Q: What does HSEsol give for rhombohedral Mg2SnSiO6 (R3) (+3.6% uniaxial strain along [0001])?
A: The calculated bandgap is 5.0 eV.

Task: estimate the PBE+D3(BJ) result for monoclinic BiSbSe3 (Cm).
Answer: calculated bandgap 0.2 eV